Calculated properties

crystal, case, functional, remark, result
bare surface of noncrystalline InGaZnO₄, "etch step *ZnBr + HBr(g) → *ZnBr-Br + H (on 1 O) (HBr splitting its H-Br bond; once the site has reacted with 1 HBr), at a site with one Zn that starts bonded to O at 1.95, O at 2.03, O at 2.04 and Br at 2.41 Å, 1.16 nm² cell", r²SCAN+rVV10, not checked against measurements; one patch of a glass that a learned potential made, adsorption energy before reaction (negative if bound) -0.34 eV; reaction energy (from the separated reactants to the product) -0.90 eV
α-quartz SiO2(0001) with 9.7 geminal silanols per nm², "etch step (*O)2SiF2 + MeOH(g) → (*O)SiF2(OCH3) + *OH (MeOH breaking the Si-O back bond), 1.44 nm² cell", r²SCAN+rVV10, not checked against measurements, adsorption energy before reaction (negative if bound) -0.84 eV; reaction energy (from the separated reactants to the product) -0.32 eV
"GaN(10-10), with one NH2 on each top Ga and one H on each top N", "reaction N-H* + Hf(NMe2)4 → N-Hf(NMe2)3* + HNMe2 (first ligand exchange), 0.99 nm² cell", RPBE//r²SCAN+rVV10, not checked against measurements, "adsorption energy before reaction (negative if bound) 1.16 eV; reaction energy (from the separated reactants to the separated products) 0.64 eV; reaction energy (from the separated reactants to the separated products, at the best site found) 0.51 eV; reaction energy (from the separated reactants to the adsorbed products, before desorption) 1.77 eV; desorption energy of the gaseous product -1.14 eV"
otherwise H-terminated Si(001)-(2×1) with rebonded SB steps, "reaction SiH4(g) → SiH3* + H* (dissociative adsorption) at two neighbouring rebonded atoms at a step's foot (bare Si and bare Si), 4.73 nm² cell", rev-vdW-DF2//r²SCAN+rVV10, not checked against measurements, adsorption energy before reaction (negative if bound) -0.23 eV; reaction energy (from the separated reactants to the product) -2.47 eV
otherwise H-covered Ge(110), "reaction SiH2Cl2(g) → SiH2Cl* + Cl* (dissociative adsorption) at two bonded surface atoms (bare Ge and bare Ge), 1.36 nm² cell", HSE06-D3(BJ)//r²SCAN+rVV10 with a ωB97M-V cluster correction, not checked against measurements, adsorption energy before reaction (negative if bound) -0.48 eV; reaction energy (from the separated reactants to the product) -1.70 eV
amorphous HfO2 with 6.7 OH per nm², "etch step *Hf + *OH + HF(g) → *Hf-F + H2O(g) (HF turning OH into H2O), 1.19 nm² cell", RPBE//r²SCAN+rVV10, not checked against measurements; one patch of a glass that a learned potential made, "adsorption energy before reaction (negative if bound) -0.63 eV; reaction energy (from the separated reactants to the separated products, at the best site found) -0.79 eV"
"clean, fully strained Si₀.₅Ge₀.₅(001)-2×1, lattice-matched in plane to Si (strain −2.0%)", "reaction BH3(g) → BH2* + H* (dissociative adsorption) at the two atoms of one dimer (bare Ge and bare Ge), 2.36 nm² cell", RPBE//r²SCAN+rVV10, not checked against measurements; one random arrangement of the alloy, adsorption energy before reaction (negative if bound) -0.86 eV; reaction energy (from the separated reactants to the product) -0.78 eV
β-Si3N4(0001) with 6.0 NH2 and 6.0 NH per nm², "reaction N-H* + AlCl3 → N-AlCl2* + HCl (first ligand exchange), 1.50 nm² cell", HSE06-D3(BJ)//r²SCAN+rVV10, not checked against measurements, "adsorption energy before reaction (negative if bound) -2.56 eV; reaction energy (from the separated reactants to the separated products) -0.80 eV; reaction energy (from the separated reactants to the separated products, at the best site found) -1.12 eV; reaction energy (from the separated reactants to the adsorbed products, before desorption) -1.24 eV; desorption energy of the gaseous product 0.44 eV"